Calculated properties

- N-decorated O vacancy near the interface of amorphous Hf0.5Zr0.5O2 on amorphous SiO2, in the amorphous Hf0.5Zr0.5O2, 1.2 Å away from interface 1: HSE06 (remark: one site in one model; a metastable level; this method missed its lab check) thermodynamic charge-state transition energy (0/-1) measured from the valence band top of amorphous Hf0.5Zr0.5O2 1.99 eV